Task: estimate the PBEsol result for In2Te5 (diindium pentatelluride) [No. 87].
Answer: elastic tensor component C33 53.90 GPa, elastic tensor component C44 12.16 GPa, highest Gamma-point phonon wavenumber of the calculated cell 187.3 cm^-1, Poisson's ratio (Voigt–Reuss–Hill average) 0.192, longitudinal acoustic velocity (polycrystalline average) 2.542 km/s and transverse wave speed c_T in a polycrystalline solid 1.569 km/s

Q: What does PBEsol give for AlInO3 [No. 161]?
A: The elastic tensor component C33 is 251.0 GPa, the elastic tensor component C44 is 93.61 GPa, the highest Gamma-point phonon wavenumber of the calculated cell is 676.4 cm^-1, the Poisson's ratio (Voigt–Reuss–Hill average) is 0.263, the longitudinal acoustic velocity (polycrystalline average) is 7.164 km/s and the transverse wave speed c_T in a polycrystalline solid is 4.061 km/s.

Q: What does PBE give for VSc2N3 [No. 164]?
A: The elastic tensor component C33 is 477.2 GPa, the elastic tensor component C44 is 172.5 GPa, the Poisson's ratio (Voigt–Reuss–Hill average) is 0.206, the longitudinal acoustic velocity (polycrystalline average) is 9.715 km/s, the transverse wave speed c_T in a polycrystalline solid is 5.914 km/s and the θ_D from elastic constants is 892.2 K.

Q: What does PBEsol give for In6As5Sb [No. 156]?
A: The elastic tensor component C33 is 103.3 GPa, the elastic tensor component C44 is 20.24 GPa, the Poisson's ratio (Voigt–Reuss–Hill average) is 0.303 and the hardness (Vickers, empirical estimate) is 3.592 GPa.

Task: estimate the PBEsol result for ScAlO3 [R3c].
Answer: elastic tensor component C33 251.1 GPa, elastic tensor component C44 104.1 GPa, Poisson's ratio (Voigt–Reuss–Hill average) 0.269, longitudinal acoustic velocity (polycrystalline average) 8.951 km/s, transverse wave speed c_T in a polycrystalline solid 5.029 km/s and θ_D from elastic constants 779.9 K
In the lab, ScAlO3 (Pnma) shows a longitudinal speed of sound of 9.25 km/s (polycrystal, bulk density 4.15 g/cm3). In the lab, ScAlO3 (perovskite, Pnma) shows a transverse speed of sound of 5.72 km/s (isotropic aggregate value).

Q: What does PBE give for PtCoSi4 [No. 166]?
A: The elastic tensor component C33 is 239.3 GPa and the elastic tensor component C44 is 46.95 GPa.

Task: estimate the PBEsol result for Sn2PbSSe2 [No. 156].
Answer: elastic tensor component C33 81.48 GPa, elastic tensor component C44 50.50 GPa and Poisson's ratio (Voigt–Reuss–Hill average) 0.263

Q: What does LDA give for MoPI [P63mc]?
A: The elastic tensor component C33 is 143.3 GPa and the elastic tensor component C44 is 38.11 GPa.

Q: What does PBE give for ScBS3 [No. 167]?
A: The elastic tensor component C33 is 81.63 GPa, the elastic tensor component C44 is 32.70 GPa, the highest Gamma-point phonon wavenumber of the calculated cell is 809.4 cm^-1, the Poisson's ratio (Voigt–Reuss–Hill average) is 0.301, the longitudinal acoustic velocity (polycrystalline average) is 6.664 km/s and the transverse wave speed c_T in a polycrystalline solid is 3.554 km/s.

Task: estimate the GFN1-xTB (tight binding) result for Ge2Si2C [No. 160].
Answer: elastic tensor component C33 186.3 GPa and elastic tensor component C44 34.25 GPa

Task: estimate the LDA result for AlGa2InO6 [No. 146].
Answer: elastic tensor component C33 329.1 GPa, elastic tensor component C44 87.51 GPa, Poisson's ratio (Voigt–Reuss–Hill average) 0.301, longitudinal acoustic velocity (polycrystalline average) 7.405 km/s, transverse wave speed c_T in a polycrystalline solid 3.952 km/s and θ_D from elastic constants 615.1 K

Q: What does PBEsol give for HfZrGeTiO8 [No. 82]?
A: The elastic tensor component C33 is 328.2 GPa, the elastic tensor component C44 is 38.07 GPa and the highest Gamma-point phonon wavenumber of the calculated cell is 768.1 cm^-1.

Q: What does PBEsol give for Nb3ZrC2N2 [No. 156]?
A: The elastic tensor component C33 is 586.3 GPa, the elastic tensor component C44 is 112.8 GPa, the Poisson's ratio (Voigt–Reuss–Hill average) is 0.284, the longitudinal acoustic velocity (polycrystalline average) is 8.005 km/s, the transverse wave speed c_T in a polycrystalline solid is 4.399 km/s and the θ_D from elastic constants is 656.0 K.

Task: estimate the PBEsol result for FeCu4Al5 [P4/mmm].
Answer: elastic tensor component C33 170.9 GPa, elastic tensor component C44 101.6 GPa, Poisson's ratio (Voigt–Reuss–Hill average) 0.319, longitudinal acoustic velocity (polycrystalline average) 6.139 km/s, transverse wave speed c_T in a polycrystalline solid 3.164 km/s and θ_D from elastic constants 453.9 K

Task: estimate the PBE+D3(BJ) result for BiSbSeTe2 [No. 160].
Answer: elastic tensor component C33 48.49 GPa, elastic tensor component C44 31.91 GPa and Poisson's ratio (Voigt–Reuss–Hill average) 0.240

Task: estimate the PBEsol result for TiRbPBr2 [No. 187].
Answer: elastic tensor component C33 83.80 GPa, elastic tensor component C44 21.06 GPa and Poisson's ratio (Voigt–Reuss–Hill average) 0.400

Task: estimate the PBE result for NaLiTaNbO6 [R3].
Answer: elastic tensor component C33 205.0 GPa, elastic tensor component C44 43.00 GPa, highest Gamma-point phonon wavenumber of the calculated cell 885.5 cm^-1, formation energy referenced to the R3 phases of Li2TaNbO6 and Na2TaNbO6 16.42 meV per atom, Poisson's ratio (Voigt–Reuss–Hill average) 0.272 and longitudinal acoustic velocity (polycrystalline average) 5.524 km/s

Q: What does PBE give for NiPtSi [No. 156]?
A: The elastic tensor component C33 is 174.1 GPa and the elastic tensor component C44 is 59.82 GPa.

Task: estimate the PBEsol result for MoWGe2Si2 [No. 99].
Answer: elastic tensor component C33 445.9 GPa, elastic tensor component C44 182.6 GPa and Poisson's ratio (Voigt–Reuss–Hill average) 0.177

Task: estimate the PBE+D3(BJ) result for ScSbSe2Te [No. 160].
Answer: elastic tensor component C33 68.83 GPa, elastic tensor component C44 27.25 GPa and Poisson's ratio (Voigt–Reuss–Hill average) 0.240

Task: estimate the PBEsol result for TaSiC2 [P63mc].
Answer: elastic tensor component C33 414.6 GPa and elastic tensor component C44 55.45 GPa

Task: estimate the PBEsol result for TaNb4N5 [P-6m2].
Answer: elastic tensor component C33 818.8 GPa, elastic tensor component C44 238.1 GPa and Poisson's ratio (Voigt–Reuss–Hill average) 0.224

Task: estimate the LDA result for GeSi3C3Sn [No. 156].
Answer: elastic tensor component C33 330.1 GPa and elastic tensor component C44 53.35 GPa

Q: What does PBEsol give for TaNb2C3 [P-3m1]?
A: The elastic tensor component C33 is 566.7 GPa, the elastic tensor component C44 is 264.5 GPa, the Poisson's ratio (Voigt–Reuss–Hill average) is 0.221, the longitudinal acoustic velocity (polycrystalline average) is 7.849 km/s, the transverse wave speed c_T in a polycrystalline solid is 4.699 km/s and the θ_D from elastic constants is 696.2 K.